DFT results

PBEsol run on Ru [P63/mmc], randomly placed Ir atoms on Ru sites, 6.2 per 100 lattice sites finished: typical distance from Ir to the nearest Ir = 3.59 Å, typical distance from Ir to the nearest Ru = 2.63 Å, typical distance from Ru to the nearest Ru = 2.62 Å
ωB97X-D3(BJ) run on transition state of the gas-phase ligand exchange SiH2(CH3)(N(CH3)2) + BH3 → SiH3N(CH3)2 + BH2CH3, singlet path finished: B-C distance (forming bond) = 1.91 Å, B-C Mayer bond order (forming bond) = 0.48
r2SCAN ΔSCF on HSE06 geometries run on amorphous SiO2 on amorphous InGaZnO4, Si atom (bonded to 3 O at 1.61 to 1.65 Å and 1 S at 2.13 Å; bonded to the added S; 0.2 Å into the amorphous SiO2 from the interface) at an O vacancy with added S (charge 0; 0.7 Å into the amorphous InGaZnO4 from the interface) in a stack (remark: atoms' shifts narrowly missed their lab check; one small model of the interface; the frozen core made Si's shifts 12% too large in test molecules) finished: core-level Si 2p binding-energy shift (relative to the mean line inside the amorphous SiO2 without the defect) = -0.77 eV
PBEsol run on rhenium diffusion along the Σ11 (113)[11̄0] symmetric tilt grain boundary in face-centered cubic rhodium (remark: the same calculation in r2SCAN missed its lab check; not relaxed in its magnetic state) finished: activation energy in the easiest direction minus the bulk's = -1.78 eV, activation energy in the easiest direction minus the bulk's, plus the segregation energy = -1.80 eV
r²SCAN run on a-InGaZnO (In:Ga:Zn = 2:1:1), O atom (bonded to 1 In, 1 Ga and 1 Zn; 2.80 Å from the defect) at interstitial H (charge -1; as a hydroxyl; nearest metals Zn at 2.4 Å, Zn at 2.4 Å, Ga at 2.8 Å, In at 2.9 Å and Ga at 3.0 Å) (remark: not checked against measurements; a learned potential made the glass; it may ionize in a larger cell; metals trap two of the electrons, and in HSE06 such forms are almost never as stable as charge +1; without the cell's charged background, about 0.2 eV higher per unit of positive charge; with the core hole its sign may differ) finished: initial-state O 1s binding-energy shift (relative to its element's mean in the defect-free film) = -0.22 eV, initial-state O 1s binding-energy shift (relative to the same atom without the defect) = -0.06 eV
r2SCAN+rVV10 run on ordered In₀.₇₅Al₀.₂₅As [P4̄3m], Pd-for-In substitution (Pd(In)), an ordered alloy (remark: this charge state isn't settled) finished: Bader charge of the Pd atom (defect charge +1) = -0.07 e, Bader charge of the Pd atom (defect charge -1) = -0.11 e
HISS run on regular Si–O bond in the interfacial region of HfSiO₄ on Si(001), 0.1 Å into the Si from interface 1, the upper (001) face of Si against HfSiO4, total charge 0, reaction: among the atoms of Si-O + H2O, a step that breaks O-H and forms Si-O and O-H (remark: one path at one site in one model; not checked against measurements) finished: energy of the initial state relative to the neutral site alone and H2O in the gas = -0.12 eV, energy of the final state relative to the neutral site alone and H2O in the gas = 1.15 eV
rev-vdW-DF2 run on NiCp adsorbed on Si-terminated NiSi2(111) precovered with 15.6 Si per nm², 1.15 nm² cell finished: shortest bond from adsorbate Ni to surface Si = 2.13 Å, shortest bond from adsorbate C to surface Si = 2.02 Å, longest Ni-C bond length within the adsorbate = 2.16 Å, longest C-C bond length within the adsorbate = 1.50 Å